Calculated properties

Task: estimate the HSE06 result for Cu$_{4}$AlGa$_{2}$BS$_{8}$ (C2, #5).
Answer: mean nearest-neighbour (NN) distance of aluminum for a coordination number of 4 2.233 angstrom and mean nearest-neighbour (NN) distance of boron for a coordination number of 4 1.963 angstrom

Task: estimate the r2SCAN result for Mn$_{2}$FePtNi$_{2}$(110) surface (P4mm, #99) (5.8 Å thick film).
Answer: surface energy per unit area 2.0 J m-2

Q: What does PBEsol give for the neutral V$_{\mathrm{Ti}}$ defect in Ti$_{3}$N (P6$_{3}$22, #182) (24-atom simulation cell, N-rich chemical potentials)?
A: The ΔE$_{f}$ is 2.5 eV.

Q: What does BEEF-vdW give for the neutral V$_{\mathrm{Sc}}$ defect (site 1 of 7) in Sc$_{14}$HfTi (Amm2, #38) (32 atoms per supercell, pure elements as reference)?
A: The ΔE$_{f}$ is 1.8 eV.

Task: estimate the HSE06 result for Rb2Be8As5P (P2/m).
Answer: calculated electronic band gap 0.6 eV

Q: What does r2SCAN give for Ni$_{8}$Ge (I4/mmm, #139)?
A: The average DOS within approximately ±0.4 eV of the Fermi level is 1.036 states/eV per atom and the highest spin magnetic moment among all atomic sites is 0.587 μB.

Task: estimate the PBEsol result for the neutral C$_{\mathrm{i}}$ defect in VW$_{2}$Si$_{6}$ (C222, #21) (36 atoms per supercell, pure elements as reference).
Answer: ΔE$_{f}$ 4.2 eV

Task: estimate the HSE06 result for a neutral O interstitial in Hf5Si4 (P-31m) (54-atom cell).
Answer: average DOS within approximately ±0.4 eV of the Fermi level 0.336 states/eV per atom

Q: What does PBEsol give for the (010) surface of ScHf2NiCu2Al3 (Amm2) (5.6 Å film)?
A: The average DOS within approximately ±0.2 eV of the Fermi level is 1.024 states/eV per atom.

Task: estimate the r2SCAN+rVV10 result for the Co$_{\mathrm{Cu}}$ defect (site 6 of 6) in Cu$_{11}$Sb$_{3}$ (Pm, #6) (1-in-22 replacement) (remark: doubtful).
Answer: net μ$_{spin}$ per cell 1.89 μB

Task: estimate the r2SCAN result for RuPt$_{2}$Al$_{4}$(11$\bar{2}$0) surface (R$\bar{3}$m, #166) (10.5 Å thick film).
Answer: work function Φ 4.9 eV

Task: estimate the PBEsol result for As substituting for Sn (8-fold site) in Y2Sc4Sn3O2 (I4/mmm) (1 in 9) (remark: doubtful: it relaxed to a cell whose proportions differ from the given one's by over 8%).
Answer: substitution energy E$_{sub}$ -1.2 eV

Task: estimate the PBEsol result for vanadium replacing titanium (site 2 of 4) in Ti$_{8}$Ta$_{2}$C$_{5}$ (P$\bar{1}$, #2) (1-in-16 replacement).
Answer: average DOS within approximately ±0.4 eV of the Fermi level 0.651 states/eV per atom

Q: What does PBEsol give for In substituting for Rh in Ti2Rh (I4/mmm) (11.1% In)?
A: The average DOS within approximately ±0.4 eV of the Fermi level is 0.675 states/eV per atom.

Q: What does r2SCAN give for the Al$_{\mathrm{Sn}}$ defect (site 1 of 3) in Ba$_{2}$MgAg$_{3}$Sn$_{4}$ (C222, #21) (1-in-12 replacement)?
A: The average DOS within approximately ±0.4 eV of the Fermi level is 0.406 states/eV per atom.

Q: What does SevenNet-l3i5 (machine-learned potential) give for Mg$_{5}$Pt$_{2}$(001) surface (C2/c, #15) (3.7 Å thick film)?
A: The surface energy per unit area is 0.9 J m-2.